{"formula": "unsupported (110) nanosheet comprising 6 cationic layers of t-Hf₀.₅Zr₀.₅O₂ (P42/nmc)", "case": "indices based on a 3.6 × 3.6 × 5.2 Å unit cell, alternating Hf/Zr layers, 1 substitution(s) of 2 Cl for one O per 26 Å² on each side", "xc": "r2SCAN+rVV10", "remark": "not checked against measurements; the film left that phase as it relaxed, and what it became depends on the search", "mean bond length of Cl bound to 1 cation (at the face with the higher vacuum level) [Å]": 2.39, "mean Bader charge of Cl bound to 1 cation (at the face with the higher vacuum level) [e]": -0.58, "mean cation–Cl bond length for 3-coordinate Cl on the higher-vacuum-level side [Å]": 2.69, "mean atoms-in-molecules (AIM) charge per Cl atom bonded to 3 cations at the face whose vacuum level lies higher [e]": -0.67, "mean cation–O bond length for 2-coordinate O on the higher-vacuum-level side [Å]": 1.93, "mean atoms-in-molecules (AIM) charge per O atom bonded to 2 cations at the face whose vacuum level lies higher [e]": -1.16}